Computed values

Crystal  Case  Method  Remark  Result
amorphous SiO2 with 4.1 OH per nm²  band of the rock of CH2 bonded to C and N (the lower in wavenumber of 2 such; 2 modes per cell) at the reacting site after the step O-H* + SiMe3(NC4H8) → O-SiMe2(NC4H8)* + CH4, 1.5 nm² cell  rev-vdW-DF2  such values missed their lab check in r2SCAN+rVV10; one small patch, and a learned potential made the glass; the product may have lower forms  intensity-weighted ⟨ν̃_harm⟩ 939 cm^-1
amorphous HfO2 with a surface OH density of 6.7 nm⁻²  band of the antisymmetric Hf-O stretch of OH bonded to two Hf (one mode per cell) at the reacting site after the step O-H* + HfCl4 → O-HfCl3* + HCl, slab model with a cell area of 1.2 nm²  rev-vdW-DF2  such values missed their lab check in r2SCAN+rVV10; one small patch, and a learned potential made the glass; the product may have lower forms  harmonic wavenumber 501 cm^-1